Calculated properties

| Formula | Space group | Theory | Result |
|---|---|---|---|
| thallium copper bromide (TlCu2Br3) | No. 63 | r2SCAN+rVV10 | hole effective mass along [001] 1.5 m0; hole mass along the a-axis 3.6 m0; b-axis hole mass mh,b 7.3 m0 |
| ytterbium rhodium arsenide (Yb4Rh7As6) | No. 229 | r2SCAN | nearest-neighbour Rh–As distance 2.56 Å; nearest-neighbour Yb–Rh distance 2.94 Å |
| W2CoLa2Ba2O12 | No. 166 | r2SCAN+U | magnitude of e²qQ/h at the La site 50.8 MHz; highest La NQR frequency 10.9 MHz; cobalt electric field gradient (Vzz) 10.2 ×10²¹ V/m²; (Vxx − Vyy)/Vzz at the Co site 0.00; magnitude of e²qQ/h at the Co site 104 MHz; highest Co NQR frequency 22.3 MHz |
| scandium manganese silicide (ScMnSi) | No. 129 | r2SCAN | average interband ε₂ between 800 and 2500 nm 27 |
| Ag3Au4In2 | C2/m | r2SCAN | unscreened Drude plasma energy 7.96 eV; minimum unscreened ħω_p over polarizations 7.56 eV; −ε1/ε2 at 633 nm 1.7; solar energy absorption of an opaque layer 19 %; daylight transmittance of a 10 nm film 34 %; width of the hyperbolic frequency range 0.00 eV |
| cobalt silicide (Co4Si5) | No. 11 | r2SCAN | Co 3d electron count per atom (filled states) 8.1; band center ε_3d − EF of occupied Co states -2.10 eV; Si 3p electron count per atom (filled states) 2.8; band center ε_3p − EF of occupied Si states -4.57 eV |
| Ti-Pt-Cu-Zn compound TiPtCuZn | No. 216 | r2SCAN | 450 nm reflectance 41 %; 550 nm reflectance 52 %; 633 nm reflectance 54 %; 650 nm reflectance 56 % |
| Ho-123 (Cu3HoBa2O7) | - | r2SCAN | elastic constant C44 58.3 GPa; elastic constant C55 47.6 GPa; elastic constant C66 98.9 GPa |
| ZnLaAsN | No. 186 | r2SCAN | 450 nm reflectance 13 %; 550 nm reflectance 19 %; 633 nm reflectance 35 %; 650 nm reflectance 41 % |
| Sc-Rh-Sn compound Sc2Rh3Sn | No. 164 | r2SCAN | Sc 3d electron count per atom (filled states) 1.8; band center ε_3d − EF of occupied Sc states -2.85 eV; Rh 4d electron count per atom (filled states) 8.5; band center ε_4d − EF of occupied Rh states -2.97 eV; Sn 5s electron count per atom (filled states) 1.3; band center ε_5s − EF of occupied Sn states -8.82 eV |
| strontium silver telluride (Sr2AgTe3) | No. 63 | r2SCAN+rVV10 | enthalpy of formation -1.26 eV atom⁻¹ |
| CrTlGe2Br8 | No. 147 | r2SCAN+U+rVV10 | formation energy relative to the convex hull 41 meV/atom; mass density 4.95 g/cm3; spin-orbit-corrected formation energy per atom -0.725 eV atom⁻¹ |
| Ag2Co3(P2O7)2 | P-1 | r2SCAN+U | logarithmic derivative of the magnetic moment with respect to volume 0.02; K 102 GPa |
| lithium iron aluminum hydride (LiFeAlH6) | No. 173 | r2SCAN | cell volume per atom 7.8 Å^3/atom |
| iron americium oxide (FeAmO3) | No. 62 | r2SCAN+U | formation energy relative to the convex hull 16 meV/atom; mass density 9.75 g/cm3; spin-orbit-corrected formation energy per atom -2.573 eV atom⁻¹ |
| Zr-Zn-Al compound Zr4ZnAl | No. 97 | r2SCAN | unscreened Drude plasma energy 2.86 eV; minimum unscreened ħω_p over polarizations 2.29 eV; lowest plasmon energy ħω_pl 16.41 eV; −ε1/ε2 at 633 nm 0.04; solar energy absorption of an opaque layer 37 %; daylight transmittance of a 10 nm film 17 % |
| Ag6Ga8Sn | R-3 | r2SCAN | width of the hyperbolic frequency range 0.00 eV; average interband ε₂ between 800 and 2500 nm 85 |
| strontium beryllium protactinium nitride (SrBePaN3) | No. 11 | r2SCAN | m*h (∥ [101]) 0.84 m0; b-axis hole mass mh,b 1.7 m0; hole effective mass along a direction 3° from [10−1] 5.5 m0 |
| scandium palladium silicide (Sc2Pd3Si2) | No. 55 | r2SCAN | plasma energy 2.49 eV; vF,rms 3.55 ×10⁵ m/s; product of resistivity and mean free path 30.0 ×10⁻¹⁶ Ω m²; ħω_p,min 1.95 eV; largest principal value of ωp 3.19 eV; ρλ along the most favorable axis 19.0 ×10⁻¹⁶ Ω m² |
| RbCu2CrS4 | Ama2 | r2SCAN | avg. Bader vol. (Rb) 28.6 Å^3; avg. Bader vol. (Cu) 13.2 Å^3; avg. Bader vol. (Cr) 9.8 Å^3; avg. Bader vol. (S) 29.4 Å^3 |
| La-Ti-Ir-Ga compound LaTiIr2Ga | No. 119 | r2SCAN | real part of the dielectric function at 633 nm 13; imaginary part of the dielectric function at 633 nm 17 |
| Ir2NbGa | I4/mmm | r2SCAN | unscreened Drude plasma energy 3.42 eV; minimum unscreened ħω_p over polarizations 2.41 eV; lowest plasmon energy ħω_pl 15.27 eV; solar energy absorption of an opaque layer 45 %; daylight transmittance of a 10 nm film 17 %; width of the hyperbolic frequency range 0.00 eV |
| MgRu2Al2 | P4/mbm | r2SCAN | plasma energy 2.60 eV; vF,rms 3.55 ×10⁵ m/s; product of resistivity and mean free path 27.9 ×10⁻¹⁶ Ω m²; ħω_p,min 2.22 eV; largest principal value of ωp 2.77 eV; ρλ along the most favorable axis 25.4 ×10⁻¹⁶ Ω m² |
| Sc6Mg2N | Fm-3m | r2SCAN | average Sc Bader charge 0.85 e; average N Bader charge -2.25 e |